First-principles data

compound	system	functional	remark	initial-state chemical shift of the Zn 1s binding energy from its mean in the defect-free film [eV]	defect-induced initial-state shift in the Zn 1s binding energy of the same atom [eV]
amorphous indium-zinc oxide (1:2 In:Zn)	Zn atom (bonded to 4 O; 3.69 Å from the defect) at an O vacancy with one H 2.9 Å away (charge -1; as H on metal; the missing O was bonded to 4 Zn; the metals nearest to the vacant site are Zn at 1.5 Å, Zn at 1.6 Å, Zn at 1.8 Å, Zn at 2.3 Å and Zn at 3.2 Å)	r²SCAN	not checked against measurements; a learned potential made the glass; it may ionize in a larger cell; metals trap two of the electrons, and in HSE06 such forms are almost never as stable as charge +1; without the cell's charged background, about 0.2 eV higher per unit of positive charge; with the core hole its sign may differ	0.26	-0.04
amorphous In-Ga-Zn oxide (In:Ga:Zn = 3:1:2)	Zn atom (bonded to 4 O; 2.45 Å from the defect) at interstitial H (charge +1; as a hydroxyl; nearest metals Zn at 2.4 Å, Zn at 2.5 Å, Zn at 2.7 Å, Zn at 2.8 Å and Ga at 3.1 Å)	r²SCAN	not checked against measurements; a learned potential made the glass; without the cell's charged background, about 0.2 eV higher per unit of positive charge; with the core hole its sign may differ	0.28	0.03
amorphous In-Ga-Zn oxide (In:Ga:Zn = 2:3:1)	Zn atom (bonded to 5 O; 2.74 Å from the defect) at interstitial H (charge -1; as a hydroxyl; nearest metals Ga at 2.1 Å, Ga at 2.3 Å, In at 2.4 Å, Zn at 2.7 Å and Zn at 3.2 Å)	r²SCAN	not checked against measurements; a learned potential made the glass; the structure isn't a minimum in HSE06; metals trap two of the electrons, and in HSE06 such forms are almost never as stable as charge +1; without the cell's charged background, about 0.2 eV higher per unit of positive charge; with the core hole its sign may differ	-0.16	0.14
amorphous indium-zinc oxide (2:1 In:Zn)	Zn atom (bonded to 4 O; 2.62 Å from the defect) at interstitial H (charge +1; as a hydroxyl; nearest metals Zn at 2.4 Å, Zn at 2.5 Å, In at 2.6 Å, Zn at 2.6 Å and Zn at 3.0 Å)	r²SCAN	not checked against measurements; a learned potential made the glass; without the cell's charged background, about 0.2 eV higher per unit of positive charge; with the core hole its sign may differ	0.11	0.13